## rhombohedral In3AlO6 (R3, No. 146)
SevenNet-0 (machine-learned potential) results
E_f: -1.91 eV/atom

## monoclinic TiTa2W2Cr (C2/m, No. 12)
PET-OMat-S (machine-learned potential) results
E_f: -0.02 eV/atom

## WSeTe, atomically thin sheet
DFT-PBEsol results
E_f: -0.29 eV/atom

## orthorhombic KLaTi2O6 (Pmm2, No. 25)
DFT (r2SCAN) results
remark: doubtful: it includes the strain energy of another functional's geometry
E_f: -3.38 eV/atom

## tetragonal BaMgAsF (P4/nmm, No. 129)
DFT-PBEsol results
E_f: -2.06 eV/atom

## hexagonal In2SbI (P6_3mc, No. 186)
PBE+D3(BJ) results
E_f: -0.13 eV/atom

## RuCu (P-6m2)
SevenNet-0 (machine-learned potential) results
E_f: 0.28 eV/atom

## rhombohedral GaLu3O6 (R3, No. 146)
DFT (LDA) results
E_f: -3.39 eV/atom